At the HSEsol level, a 2D sheet of Bi3SbS2Te4 shows a calculated band gap of 1.24 eV.
According to DFT-PBEsol, the BaSrH4 (101) surface [P4/mmm, #123] (t_film = 7.1 Å) has a calculated band gap of 1.79 eV.
At the DFT (r2SCAN) level, the MoHfAs4 (010) surface [Cm, #8] (t_film = 5.0 Å) shows a calculated band gap of 0.00 eV.
According to DFT-PBE, GaHf2 [I4/mcm, #140] has a calculated band gap of 0.00 eV. When it is measured, the band gap is 0 eV (C16 (Al2Cu type), a metal, no gap).
According to DFT-PBE, the (0001) surface of beta-Si3N4 [P63/m] (4.4 Å film) has a calculated band gap of 1.23 eV. When bulk Si3N4 (amorphous) is measured, the band gap is 4.8 eV (photoelectron spectroscopy).
According to DFT (LDA), a (001) thin film of CaGe (approximately 8 Å thick, with La on the outermost Ca sites) has a calculated band gap of 0.00 eV.
At the DFT (LDA) level, the Pb5Se3Te2 (100) surface [C2/m, #12] (t_film = 12.7 Å) shows a calculated band gap of 0.85 eV.
According to PBEsol+D3(BJ), In2SeS [Pm] has a calculated band gap of 0.56 eV.
At the DFT-PBEsol level, the In2CuAgS4 (100) surface [I-4, #82] (t_film = 8.4 Å) shows a calculated band gap of 0.79 eV.
According to AM05, the FeCo (010) surface [P2_1/m, #11] (t_film = 7.9 Å) has a calculated band gap of 0.00 eV. When bulk FeCo (phase not stated) is measured, the band gap is 0 eV (metallic, no gap).
According to HSE06@PBE, BiSbS3 [R3m, #160] has a calculated band gap of 0.81 eV.
According to DFT-PBEsol, the (110) surface of MgIn [P4/mmm] (18.3 Å film) has a calculated band gap of 0.00 eV.